Calculated properties

DFT-r2SCAN gives PtZrLa (P4/nmm, tetragonal) a ρ<sub>calc</sub> of 9.08 g/cc, a formation energy with respect to competing phases of -39 meV per atom, a cohesive energy E<sub>c</sub> of 6.01 eV atom⁻¹ and a total DOS at the Fermi energy of 0.78 per eV per atom.
DFT-r2SCAN gives AlLiS<sub>2</sub> (Pna2<sub>1</sub>, orthorhombic) a magnetic moment per atom of 0.00 Bohr magnetons per atom.
PET-MAD, on structures that it relaxed and DFT didn't gives the filled Re3B-type V<sub>3</sub>PN(130) surface (remark: on (130), nearest to V) an E<sub>a</sub>(N<sub>2</sub>(g) dissociative adsorption, MLIP//MLIP) of 0.72 eV, a ΔE‡(N<sub>2</sub>* dissociation, MLIP//MLIP) of 1.28 eV, an energy of the N<sub>2</sub> dissociation transition state, optimised and evaluated with a machine-learned interatomic potential of 0.72 eV and a co-adsorption energy of neighbouring N<sub>2</sub> fragments from a machine-learning interatomic potential at its own optimised geometries of -0.18 eV.
DFT-HSE06 predicts that Ca<sub>2</sub>PI (R-3m, rhombohedral) has a computed bandgap energy of 2.41 eV.
r2SCAN+rVV10 gives AgRbCl<sub>2</sub> (R-3m, rhombohedral) a computed bandgap energy of 3.92 eV.
rev-vdW-DF2 gives IrSr<sub>2</sub>I<sub>2</sub> (P-3m1, trigonal) (remark: the magnetic order is undecided) a maximum local magnetic moment of 0.97 μ_B, a saturation magnetic polarisation J<sub>s</sub> of 0.06 T, a magnitude of the spin polarization at the Fermi level of 100 % and an energy by which FM order is favored over the best competing order of 0.5 meV per magnetic atom.
DFT-r2SCAN gives Rh<sub>2</sub>LaCaGe<sub>2</sub> (P4/nmm, tetragonal) a volume per atom of 21.0 Å³ per atom.
DFT-r2SCAN gives LuNaO<sub>2</sub> (C2/c, monoclinic) a hydrogenic donor binding energy of 39.20 meV, an orbit radius of a donor electron in the hydrogenic model of 13.1 Å and a static dielectric constant for point-charge screening of 13.9.
DFT-r2SCAN predicts that half-Heusler BiNiY has a formation energy of the most stable exchange antisite pair of 6.02 eV.
r2SCAN+rVV10 gives Ba2CdCl2F4 (Ccce) a computed smallest direct gap of 4.46 eV.
DFT-r2SCAN predicts that GaCuCl<sub>4</sub> (P-42c, tetragonal) has a formation energy per atom of -1.07 eV atom⁻¹.
PBEsol predicts that Si: the Si(001) surface with 1 Cl, 1 P, 1 Si and 2 H added, structure 19bfd8 has a relative energy (starting structure = 0) of -0.29 eV.